First-principles data

Crystal & Symmetry & Functional & Reflectance dip wavelength [nm] & Reflectance at the dip [%] \\
\hline
La$_{2}$Pd$_{4}$AlSn$_{3}$ & No. 115 & r²SCAN & 400 & 30 \\